Simulation summary

BiAlO3 (space group I4/mcm)
functional: r2SCAN
r2SCAN gap without the coupling: 2.05 eV